DFT results

- a-SiO2 with a surface OH coverage of 4.1 per nm², reaction O-H* + Ta(NtBu)(NMe2)3 → O-Ta(NtBu)(NMe2)2* + HNMe2 (Ta(NtBu)(NMe2)3 = (tert-butylimido)tris(dimethylamido)tantalum) at a full inhibitor layer of (dimethylamino)trimethylsilane (bound by SiMe3(NMe2) + H* → SiC3H9* + C2H7N; 2.8 per nm²), 1.45 nm² cell: r²SCAN+rVV10 (remark: not checked against measurements; from a constrained structure, not a true saddle; one patch of a glass that a learned potential made; the slab has a lower form) apparent activation energy relative to the separated reactants 1.25 eV, ΔE‡ (from the adsorbed state) 1.92 eV, inhibitor-induced shift in transition-state energy (inhibited minus uninhibited surface, each at its best site) 2.49 eV
- clean ruthenium (0001) surface, reaction [C5H14NSi]* + HfCp2Me2 → Me* + [C5H14NSi]Hf(C5H5)2Me* (HfCp2Me2 = bis(cyclopentadienyl)dimethylhafnium) at a full inhibitor layer of (dimethylamino)trimethylsilane (bound by SiMe3(NMe2) → SiC5H14N* + ½ H2; 1.9 per nm²), 1.57 nm² cell: r²SCAN+rVV10 (remark: not checked against measurements; from a constrained structure, not a true saddle) apparent activation energy relative to the separated reactants 0.68 eV, ΔE‡ (from the adsorbed state) 1.31 eV
- clean TiN(100), reaction Ru(tmm)(CO)3 → Ru(tmm)(CO)2* + CO* (Ru(tmm)(CO)3 = tricarbonyl(trimethylenemethane)ruthenium) at a full inhibitor layer of 2,2,6,6-tetramethyl-3,5-heptanedione (enol) (bound by Hthd → C11H19O2* + ½ H2; 1.7 per nm²), 1.78 nm² cell: optB88-vdW//r²SCAN+rVV10 (remark: not checked against measurements; from a constrained structure, not a true saddle) apparent activation energy relative to the separated reactants 0.39 eV, ΔE‡ (from the adsorbed state) 1.03 eV, inhibitor-induced shift in transition-state energy (inhibited minus uninhibited surface, each at its best site) 0.96 eV
- amorphous HfO2 with 6.7 OH per nm², reaction O-H* + GaCl3 → O-GaCl2* + HCl at a full inhibitor layer of (dimethylamino)trimethylsilane (bound by SiMe3(NMe2) + H* → SiC3H9* + C2H7N; 2.5 per nm²), 1.19 nm² cell: rev-vdW-DF2//r²SCAN+rVV10 (remark: not checked against measurements; from a constrained structure, not a true saddle; one patch of a glass that a learned potential made; the top may be a constrained point on the way into the layer) apparent activation energy relative to the separated reactants -0.17 eV, inhibitor-induced shift in transition-state energy (inhibited minus uninhibited surface, each at its best site) 0.74 eV
- clean copper (111) surface, reaction [C6H6N]* + Hf(MeCp)2Me2 → Me* + [C6H6N]Hf(MeCp)2Me (Hf(MeCp)2Me2 = dimethylbis(methylcyclopentadienyl)hafnium) at a full inhibitor layer of aniline (bound by aniline → C6H6N* + ½ H2; 5.4 per nm²), less one molecule per cell,, 1.48 nm² cell: r²SCAN+rVV10 (remark: not checked against measurements; a higher saddle may lie on the way; a lower path may exist; a surface atom is drawn up, over an unknown barrier; an inhibitor lifts off the surface, over an unknown barrier; an unconfirmed saddle) apparent activation energy relative to the separated reactants 2.04 eV, ΔE‡ (from the adsorbed state) 2.72 eV
- Mo(110) + (2×1)-O(3-fold hollow) at θ = 1/2, reaction Hf(NMe2)4 → C8H23HfN4* + H* (by C-H scission, on the surface's metal atoms; Hf(NMe2)4 = tetrakis(dimethylamido)hafnium) at a full inhibitor layer of aniline (bound by aniline → C6H6N* + ½ H2; 3.9 per nm²), less one molecule per cell,, 1.82 nm² cell: optB88-vdW//r²SCAN+rVV10 (remark: not checked against measurements) apparent activation energy relative to the separated reactants -0.57 eV, ΔE‡ (from the adsorbed state) 0.55 eV, inhibitor-induced shift in transition-state energy (inhibited minus uninhibited surface, each at its best site) 1.66 eV, ΔE, separated reactants → adsorbed products -0.86 eV
- clean tungsten (110) surface, reaction HfCp(NMe2)3 → C11H22HfN3* + H* (by C-H scission; HfCp(NMe2)3 = (cyclopentadienyl)tris(dimethylamido)hafnium) at a full inhibitor layer of butyltrihydroxysilane (bound by Si(nBu)(OH)3 → SiC4H11O3* + ½ H2; 5.4 per nm²), less one molecule per cell,, 1.48 nm² cell: optB88-vdW//r²SCAN+rVV10 (remark: not checked against measurements; from a constrained structure, not a true saddle; the reference layer relaxed to a lower form) apparent activation energy relative to the separated reactants 5.38 eV, ΔE‡ (from the adsorbed state) 6.36 eV, inhibitor-induced shift in transition-state energy (inhibited minus uninhibited surface, each at its best site) 7.90 eV
- Cu2O(100) with 5.6 bridging OH/nm² (model of native copper oxide), reaction O-[C6H11]* + Ru(EtCp)2 → O-Ru(EtCp)* + [C6H11]EtCp (Ru(EtCp)2 = bis(ethylcyclopentadienyl)ruthenium) at a full inhibitor layer of 3-hexyne (bound by hexyne + H* → C6H11*; 2.8 per nm²), 1.43 nm² cell: optB88-vdW//r²SCAN+rVV10 (remark: not checked against measurements; from a constrained structure, not a true saddle) apparent activation energy relative to the separated reactants 4.12 eV, ΔE‡ (from the adsorbed state) 5.06 eV
- a-Al2O3 with a surface OH coverage of 7.2 per nm², reaction acetone → acetone* (bound by its C and its O, with one of the surface's OH pulled off it and onto the C in the product's settled form), 1.11 nm² cell: HSE06-D3(BJ)//r²SCAN+rVV10 (remark: r2SCAN+rVV10 missed its lab check on barriers; a lower path may exist; one patch of a glass that a learned potential made; the slab has a lower form) apparent activation energy relative to the separated reactants 0.05 eV
- clean CoSi2(111) surface with Si-Co-Si trilayer termination, reaction MoO2Cl2 → MoO2Cl* + Cl* at a full inhibitor layer of (dimethylamino)trimethylsilane (bound by SiMe3(NMe2) → SiC5H14N* + H*; 2.7 per nm²), 1.10 nm² cell: r²SCAN+rVV10 (remark: not checked against measurements; the inhibitors move aside, over an unknown barrier; the top may be a constrained point on the way into the layer) apparent activation energy relative to the separated reactants -0.13 eV, inhibitor-induced shift in transition-state energy (inhibited minus uninhibited surface, each at its best site) 3.16 eV
- dimerized Si(100)-(2×1) surface saturated with one Cl atom per dimer atom, reaction Cl* + Hf(NEtMe)4 → NEtMe* + HfCl(NEtMe)3 (Hf(NEtMe)4 = tetrakis(ethylmethylamido)hafnium), 1.18 nm² cell: rev-vdW-DF2//r²SCAN+rVV10 (remark: r2SCAN+rVV10 missed its lab check on barriers; a lower path may exist) apparent activation energy relative to the separated reactants 0.64 eV
- hydroxylated wurtzite ZnO(0001) (5.6 bridging OH/nm²), reaction [C6H5N]H* + MoCl5 → [C6H5N]MoCl4* + HCl at a full inhibitor layer of aniline (bound by aniline + OH* → C6H6N* + H2O; 4.9 per nm²), 1.44 nm² cell: optB88-vdW//r²SCAN+rVV10 (remark: not checked against measurements; from a constrained structure, not a true saddle; the polar slab has an unscreened field) apparent activation energy relative to the separated reactants 3.51 eV